{"compound": "hcp-Ru STGB (10-12)[1-210] with Sn solute", "system": "preferred segregation site, areal solute density 1/0.69 nm⁻²", "method": "DFT (r2SCAN)", "distance between the tin solute and its closest ruthenium neighbor [angstrom]": 2.65, "Bader charge on the Sn solute atom [e]": 0.61, "Sn solute Voronoi volume [Å³]": 15.9}